Computed values

Calculations on Ge(Al)-H(i) in AlN (charge +1, spin 1/2, about Cs symmetry, nucleus: N with 4 Al at 1.88 to 1.90 Å, 2.29 Å from the atom with the most spin, mean of 2 alike) with r2SCAN on HSE06 geometries (remark: this charge is never the stable one; in a test radical the isotropic part was over 25% off the all-electron value) yield an isotropic ¹⁴N hyperfine coupling a of 10.5 MHz and an axial ¹⁴N hyperfine coupling b (A∥ = a + 2b) of 3.75 MHz.